DFT results

formula & theory & remark & result \\
\hline
AlSb(110)/ZnTe(110) junction & r²SCAN+rVV10 & - & ideal work of adhesion 1.18 J m-2; minimum atom–atom separation across the interface 2.59 Å; interface dipole potential step 0.11 eV \\
Rh2P(110)/HoTl(110) junction & r²SCAN+rVV10 & - & ideal work of separation (W_sep) 3.29 J m-2; closest atomic contact across the interface 2.89 Å; junction contact potential 1.14 eV \\
Ir4Si5(001)/Cu3Al(001) junction & r²SCAN+rVV10 & - & ideal work of separation (W_sep) 2.88 J m-2; closest atomic contact across the interface 2.26 Å; junction contact potential 0.23 eV \\
SnO(001)/KLaO2(10-14) junction & r²SCAN+rVV10 & - & ideal work of separation (W_sep) 0.30 J m-2; closest atomic contact across the interface 3.63 Å; interface dipole barrier 0.27 eV \\
tetragonal BaTiO3(110)/LaCrO3(100) junction & r²SCAN+rVV10 & - & ideal work of separation (W_sep) 3.31 J m-2; closest atomic contact across the interface 1.97 Å; interface dipole barrier 0.00 eV \\
NbRu(111)/KHoS2(10-14) junction & r²SCAN+rVV10 & this method failed a lab check: work of separation & ideal work of separation (W_sep) 1.79 J m-2 \\
AlN(10-10)/NaNO3(10-14) junction & r²SCAN+rVV10 & - & ideal work of separation (W_sep) 1.12 J m-2; closest atomic contact across the interface 1.94 Å; interface dipole barrier 1.15 eV \\
NiAl(110) on LiF(001) (rock salt structure) & r²SCAN+rVV10 & this method failed a lab check: a work of adhesion's change between two substrates & separation work 0.31 J m-2; work of adhesion W_ad (at most 2γ_metal) 0.31 J m-2; equilibrium contact angle 148 ° \\
MgCu2(110)/NbSe3(001) junction & r²SCAN+rVV10 & - & ideal work of separation (W_sep) 1.58 J m-2; closest atomic contact across the interface 2.32 Å; junction contact potential -1.22 eV \\
CaF2(111)/tetragonal BaTiO3(100) junction & r²SCAN+rVV10 & - & ideal work of separation (W_sep) 0.81 J m-2; closest atomic contact across the interface 2.01 Å; interface dipole barrier -0.68 eV \\
cubic GeTe(111)/BaSe3(100) junction & r²SCAN+rVV10 & - & ideal work of separation (W_sep) 0.59 J m-2; closest atomic contact across the interface 2.51 Å; interface dipole barrier 0.35 eV \\
Fd-3m Si(100) on C2/m Ga2O3(100) & r²SCAN+rVV10 & - & ideal work of separation (W_sep) 1.13 J m-2; closest atomic contact across the interface 1.69 Å; interface dipole barrier 0.40 eV \\
MnAl(001)/TiPtSn(100) junction & r²SCAN+rVV10 & this method failed a lab check: work of separation & ideal work of separation (W_sep) 3.08 J m-2 \\
hexagonal MoS2(0001)/SrNiF6(11-20) junction & r²SCAN+rVV10 & - & ideal work of separation (W_sep) 0.35 J m-2; closest atomic contact across the interface 2.83 Å; interface dipole barrier -1.95 eV \\
LaCd(110)/Ca3GeO(121) junction & r²SCAN+rVV10 & this method failed a lab check: work of separation & ideal work of separation (W_sep) 1.16 J m-2 \\
P63mc CdSe(11-20) on Pbca HfO2(010) & r²SCAN+rVV10 & - & ideal work of separation (W_sep) 0.97 J m-2; closest atomic contact across the interface 2.22 Å; interface dipole barrier -0.12 eV \\
PdTe(10-11)/TeO3(12-32) junction & r²SCAN+rVV10 & this method failed a lab check: work of separation & ideal work of separation (W_sep) 1.35 J m-2 \\
Pm-3n V3Ge(100) on Fm-3m Ni(100) & r²SCAN+rVV10 & - & ideal work of separation (W_sep) 5.21 J m-2; closest atomic contact across the interface 2.32 Å; junction contact potential -0.63 eV \\
InSb(110)/AgAuF4(110) junction & r²SCAN+rVV10 & - & ideal work of separation (W_sep) 1.19 J m-2; closest atomic contact across the interface 2.04 Å; interface dipole barrier -0.94 eV \\
Fm-3m HfN(100) on Fm-3m CoSi2(111) & r²SCAN+rVV10 & - & ideal work of separation (W_sep) 2.71 J m-2; closest atomic contact across the interface 2.11 Å; junction contact potential -3.03 eV \\
TiN(001) in contact with Ni2Si(100) (Co2Si type) & r²SCAN+rVV10 & - & separation work 2.18 J m-2; work of adhesion W_ad (at most 2γ_metal) 2.18 J m-2; equilibrium contact angle 77 °; film–substrate separation 1.87 Å \\
In(110)/YB4(001) junction & r²SCAN+rVV10 & - & ideal work of separation (W_sep) 1.98 J m-2; closest atomic contact across the interface 2.51 Å; junction contact potential 0.79 eV \\
AlGaN2(100) [wurtzite (11-20)]/HfO2(010) [Pbca] junction & r²SCAN+rVV10 & - & ideal work of separation (W_sep) 4.85 J m-2; closest atomic contact across the interface 1.76 Å; interface dipole barrier -0.80 eV \\
TiPtSn(100)/K2UO4(001) junction & r²SCAN+rVV10 & - & ideal work of separation (W_sep) 0.67 J m-2; closest atomic contact across the interface 2.11 Å; interface dipole barrier 1.99 eV \\